First-principles data

With r2SCAN+rVV10, we obtain for Pt(MeCp)Me3 adsorbed on bare RuAl(110) (coverage 1.00 per nm², intact) (remark: partly dissociated, with a bond stretched by over 18%; at best metastable, as a reacted form is lower in r2SCAN+rVV10) a shortest Pt(adsorbate)-Al(surface) bond length of 2.37 angstrom, a shortest Pt(adsorbate)-Ru(surface) bond length of 2.79 angstrom, a shortest C(adsorbate)-Ru(surface) bond length of 2.23 angstrom, a shortest H(adsorbate)-Ru(surface) bond length of 1.81 angstrom, a largest Δd(Pt-C) on adsorption of 2.460 angstrom and a largest Δd(C-H) on adsorption of 0.102 angstrom.